## Ga4P2AsSb (space group P3m1), +2% uniaxial strain along [1-100]
PET-OMat-S (machine-learned potential) results
lowest optical phonon at the zone centre (negative if imaginary): 39.40 cm⁻¹

## Al2Au2Se3Te (space group C2, no. 5), pressure: 4 GPa
GGA-PBEsol results
lowest optical phonon at the zone centre (negative if imaginary): 46.00 cm⁻¹

## AsIrS (space group P2_13, no. 198), in the IrSbS lattice
r2SCAN meta-GGA results
lowest optical phonon at the zone centre (negative if imaginary): 108.7 cm⁻¹
mean electronic relative permittivity: 15.34
long-wavelength refractive index (mean over directions): 3.917
birefringence (extraordinary less ordinary index): 0.000

## SiSSe (space group Ima2), -1% biaxial strain in the (010) plane
rVV10 results
remark: doubtful: it relaxed to a cell whose proportions differ from the given one's by over 8%
lowest optical phonon at the zone centre (negative if imaginary): 67.59 cm⁻¹

## Ba3F3N (space group P2_1/m, no. 11)
PET-MAD-S 1.6 (machine-learned potential) results
lowest optical phonon at the zone centre (negative if imaginary): 44.05 cm⁻¹

## Ca2Ta2O7 (space group Fd-3m)
r2SCAN+D3(BJ)-ATM results
lowest optical phonon at the zone centre (negative if imaginary): 55.89 cm⁻¹
mean electronic relative permittivity: 4.497
long-wavelength refractive index (mean over directions): 2.120
birefringence (extraordinary less ordinary index): 0.000

## Rb2SeCl6 (space group Fm-3m)
GGA-PBEsol results
lowest optical phonon at the zone centre (negative if imaginary): 36.41 cm⁻¹
mean electronic relative permittivity: 3.591
long-wavelength refractive index (mean over directions): 1.895
birefringence (extraordinary less ordinary index): 0.000

## CaCu2Ga4Y (space group Amm2, no. 38)
PET-OMat-S (machine-learned potential) results
lowest optical phonon at the zone centre (negative if imaginary): 81.25 cm⁻¹

## Au4BiCa4Sb3 (space group P-43m, no. 215)
r2SCAN meta-GGA results
lowest optical phonon at the zone centre (negative if imaginary): 50.53 cm⁻¹

## lithium indium telluride (space group P-3m1, no. 164), uniaxial strain ∥ [11-20]: +0.75%
PET-OMat-S (machine-learned potential) results
lowest optical phonon at the zone centre (negative if imaginary): 74.29 cm⁻¹

## Cu2In4Ni (space group R-3m, no. 166), in the NiAu2In4 lattice
HSE06 hybrid DFT results
lowest optical phonon at the zone centre (negative if imaginary): 55.85 cm⁻¹

## BiInO4 (space group P2/c, no. 13)
r2SCAN meta-GGA results
lowest optical phonon at the zone centre (negative if imaginary): 105.5 cm⁻¹

## Sn2ZrF8 (space group C2/m), +1.2% biaxial strain in the (001) plane
rVV10 results
lowest optical phonon at the zone centre (negative if imaginary): 63.89 cm⁻¹

## MoSbSi (space group P4/nmm, no. 129)
GGA-PBEsol results
lowest optical phonon at the zone centre (negative if imaginary): 105.7 cm⁻¹

## InO2Rb (space group R-3m, no. 166)
GGA-PBEsol results
lowest optical phonon at the zone centre (negative if imaginary): 79.35 cm⁻¹
mean electronic relative permittivity: 4.123
mean lattice thermal conductivity at 300 K: 7.186 W/(m K)
lattice thermal conductivity across the c axis at 300 K: 8.235 W/(m K)
lattice thermal conductivity along the c axis at 300 K: 5.088 W/(m K)
mean lattice thermal conductivity at 300 K with a single isotope of each element: 7.241 W/(m K)

## Cd2Hg2Te5Zn (space group R3m, no. 160)
r2SCAN meta-GGA results
lowest optical phonon at the zone centre (negative if imaginary): 17.22 cm⁻¹
mean lattice thermal conductivity at 300 K: 1.272 W/(m K)
lattice thermal conductivity across the c axis at 300 K: 1.472 W/(m K)
mean lattice thermal conductivity at 300 K with a single isotope of each element: 1.280 W/(m K)

## LuZnNO (space group P4/mmm)
PET-OMat-S (machine-learned potential) results
lowest optical phonon at the zone centre (negative if imaginary): -106.2 cm⁻¹

## AgHfZn2 (space group F-43m, no. 216)
HSE06 hybrid DFT results
lowest optical phonon at the zone centre (negative if imaginary): 126.9 cm⁻¹

## CGeZr2 (space group R3m, no. 160)
HSE06 hybrid DFT results
lowest optical phonon at the zone centre (negative if imaginary): 100.8 cm⁻¹

## GaNbO4 (space group F-43m)
HSE06 hybrid DFT results
lowest optical phonon at the zone centre (negative if imaginary): 37.90 cm⁻¹

## B2Ga2InSb5 (space group R3m, no. 160)
r2SCAN meta-GGA results
lowest optical phonon at the zone centre (negative if imaginary): 31.42 cm⁻¹

## Au2NbV (space group P4/mmm, no. 123), under biaxial strain of -1.5% in the (110) plane
optPBE-vdW results
lowest optical phonon at the zone centre (negative if imaginary): 75.64 cm⁻¹

## paramontroseite VO2 (space group Pnma), +2% biaxial strain in the (001) plane, other dimensions held
GGA-PBEsol results
lowest optical phonon at the zone centre (negative if imaginary): -28.63 cm⁻¹

## N2OTi2 (space group I4/mmm, no. 139), in the Hf2N2O lattice
GGA-PBEsol results
lowest optical phonon at the zone centre (negative if imaginary): -147.8 cm⁻¹

## PdTeSe (space group P21/c), +1.6% uniaxial strain along [010]
rVV10 results
lowest optical phonon at the zone centre (negative if imaginary): 52.01 cm⁻¹

## AgCu4La (space group F-43m, no. 216)
HSE06 hybrid DFT results
lowest optical phonon at the zone centre (negative if imaginary): 91.50 cm⁻¹

## BeZnTe2 (space group Pmn21)
GGA-PBEsol results
lowest optical phonon at the zone centre (negative if imaginary): 51.89 cm⁻¹
mean electronic relative permittivity: 8.262
long-wavelength refractive index (mean over directions): 2.874

## Mo7Nb (space group I4/mmm, no. 139)
GGA-PBEsol results
lowest optical phonon at the zone centre (negative if imaginary): 147.2 cm⁻¹
resistivity from phonons at 300 K (in the basal plane): 5.220 μΩ cm
resistivity from phonons at 300 K (along c): 5.427 μΩ cm
electron-phonon coupling constant λ: 0.340
electrons' mean free path at 300 K: 14.39 nm

## sulvanite-type copper vanadium telluride
r2SCAN meta-GGA results
lowest optical phonon at the zone centre (negative if imaginary): 64.38 cm⁻¹
mean lattice thermal conductivity at 300 K: 6.343 W/(m K)
mean lattice thermal conductivity at 300 K with a single isotope of each element: 6.494 W/(m K)

## α-GeTe (space group R3m), +0.75% shear strain between [0001] and [1-100]
HSE06 hybrid DFT results
lowest optical phonon at the zone centre (negative if imaginary): 105.2 cm⁻¹

## Ca2SrZn2 (space group Cmmm, no. 65)
HISS results
lowest optical phonon at the zone centre (negative if imaginary): 68.52 cm⁻¹

## AlGeNi (space group F-43m, no. 216), pressure: 4 GPa
PET-OMAD-S (machine-learned potential) results
lowest optical phonon at the zone centre (negative if imaginary): 225.6 cm⁻¹